According to a collision-limit estimate on ωB97M-V//PBE0-D3(BJ), the gas-phase reaction [La(SMe)3]2 → 2 La(SMe)3 (remark: not checked against measurements) has an upper limit of log10 k∞ (k∞ in s⁻¹) at 200 °C of -11.3, an upper limit of log10 k∞ (k∞ in s⁻¹) at 300 °C of -6.0 and an upper limit of log10 k∞ (k∞ in s⁻¹) at 400 °C of -2.3. According to a collision-limit estimate on ωB97M(2)//PBE0-D3(BJ), the gas-phase reaction Al(SiCl3)Cl2 → AlCl2 + SiCl3 (remark: not checked against measurements) has an upper limit of log10 k∞ (k∞ in s⁻¹) at 200 °C of -13.8, an upper limit of log10 k∞ (k∞ in s⁻¹) at 300 °C of -8.2 and an upper limit of log10 k∞ (k∞ in s⁻¹) at 400 °C of -4.2.